Compound  Space group  System  Method  Remark  Result
gaseous SnI  -  name: tin monoiodide  binary-encounter-Bethe (BEB) theory on G0W0 levels//ωB97X-D3(BJ)  not checked against measurements  total EI cross section (50 eV) 11.2 Å²; total EI cross section (70 eV) 10.6 Å²; total EI cross section (100 eV) 9.35 Å²; total EI cross section (200 eV) 6.50 Å²; total EI cross section (500 eV) 3.45 Å²; total EI cross section (1000 eV) 2.01 Å²
Al(CH3) adsorbed on the mixed aluminum/rhodium-terminated (110) face of RhAl already covered with 4.0 chlorine atoms per square nanometer  -  supercell area of 1.01 nm²  r2SCAN+rVV10//rev-vdW-DF2  the same calculation in rev-vdW-DF2 missed its lab check on clean surfaces  ΔE_f (vs. Al(s), CH4(g), H2(g)) -0.77 eV; ΔΔE_ads vs. clean surface (positive = weaker binding) 0.25 eV
the aqueous cleavage of the Si-O bond of Si(C6H5)(OH)2-OSiH3 (a cluster model of a low-k film or a silane's monolayer) by acid hydrolysis with H3O⁺  -  3 further explicit waters, etchant at 1 mol/L, associative path  ωB97M-V/C-PCM//B3LYP-D4  this method missed its lab check; probably too high, as the hydronium must stay beside the bond  Gibbs free energy barrier at 25 °C (largest rise from the reactants or any preceding minimum) 82.3 kJ/mol; log₁₀(k_TST/s⁻¹) per bond (25 °C, [etchant] = 1 M) -1.6
monoclinic HfO2  P21/c  W on Hf's site next to interstitial H, charge 0, spin 1/2, about C1 symmetry, nucleus: O with 1 H at 2.07 Å, 3 Hf at 2.09 to 2.26 Å and 1 W at 2.13 Å, 2.13 Å from the atom with the most spin  PBEsol on HSE06 geometries  -  Fermi contact hyperfine coupling a_iso of ¹⁷O 3.21 MHz; ¹⁷O dipolar hyperfine coupling T (A∥ = a_iso + 2T) -3.89 MHz; ¹⁷O NQCC -2.54 MHz; spin-up minus spin-down electron count in the atom's Voronoi cell 0.030 electrons
4H-SiC:S (P63mc, [S] = 1.3×10²¹ cm⁻³, 2.78% of Si sites)  -  ordered neutral dopant array, h-type site with 4 carbon neighbours, undoped r2SCAN cell, mirror (m) site symmetry, no spin-orbit coupling  TASK on r2SCAN geometries  not checked against measurements; another form is close in energy, and other methods may prefer it  VBM shift upon doping, with host-core alignment 0.054 eV; unfolded spectral weight of the valence band maximum 82 %; S-projected weight of the valence-band edge 5.2 %
O vacancy with one H inside, in amorphous InSiO (cation ratio In:Si = 14:1)  -  over 9 sampled electron-trap-capable sites, E_C − E_F = 0 eV  HSE06 (relaxed in HSE06)  a learned potential made the glass; not checked against measurements  fraction of sites with thermodynamically stable charge state +1 100 %
SnS-type monolayer of Pb2STe (Pb and S above, Pb and Te below)  -  with the ferroelectric distortion removed, ferroelectric-phase lattice kept  r2SCAN meta-GGA  not checked against measurements  total energy minus that of the polar form 102.97 meV per 4-atom cell
NaCl-type AlN with 4.17% In and 4.17% Lu substitution on the cation sublattice  -  fully relaxed Al44In2Lu2N48 supercell, one special quasi-random structure  HSE06 on r2SCAN+rVV10 geometries  the same calculation in r2SCAN+rVV10 missed its lab check  energy relative to the wurtzite phase 350.0 meV per formula unit
amorphous Ga-Zn-O with Ga:Zn = 2:1  -  O atom (bonded to 2 Ga and 1 Zn at 1.84 to 2.01 Å), pristine, quenched model 7  r2SCAN meta-GGA  such values missed their lab check; a learned potential made the glass  ¹⁷O quadrupolar coupling constant C_Q 5.57 MHz; η_Q 0.48
Al(dmap)(CH3)2 adsorbed on Al-terminated θ-CuAl2(001) precovered with 3.3 dmap per nm²  -  1.83 nm² cell, dmap: 1-dimethylamino-2-propoxide  rev-vdW-DF2  -  adsorbate net charge from Bader charge analysis 0.00 e; change in work function due to adsorption -0.37 eV; maximum harmonic vibrational wavenumber of the adsorbate 3077 1/cm
amorphous Al2O3 bearing F, in a rearranged configuration  -  one impact of a neutral 50 eV Ar atom, θ = 0°, impact point 0.1 Å from the topmost atom, F, trajectory 0.07 Å from F sitting 1.3 Å above the top and 0.98 Å from top-level Al, T = 0 K, at the instant of maximum force on the projectile  r2SCAN meta-GGA  not checked against measurements; one trajectory, not a mean; a learned potential made the glass  P.E. w.r.t. the resting slab and a non-interacting projectile 19.44 eV
a-InGaZnO (In:Ga:Zn = 1:4:1)  -  O atom (bonded to 2 In, 1 Ga and 1 Zn; 2.72 Å from the defect) at interstitial H (charge -1; as H on metal; nearest metals In at 1.9 Å, In at 2.1 Å, Ga at 2.8 Å, In at 3.0 Å and Ga at 3.0 Å)  LAK on r2SCAN geometries  such values missed their lab check; a learned potential made the glass; usually not the lowest form at this charge; the sign means little, as η is near 1  ¹⁷O quadrupolar coupling constant C_Q -2.50 MHz